DFT results

1. NaEuHfWO6 [F-43m]: PBEsol net magnetization 0.69 μ_B/atom